Calculated properties

diffusion Monte Carlo on cohesion (with LDA's fixed nodes, against r2SCAN+rVV10) predicts that Te₂SeO₉ [P-3c1] has a correction by diffusion Monte Carlo to the cohesive energy of -0.44 eV per atom. diffusion Monte Carlo on cohesion (with LDA's fixed nodes, against r2SCAN+rVV10) gives B6As [Cmce] a correction by diffusion Monte Carlo to the cohesive energy of -0.25 eV per atom.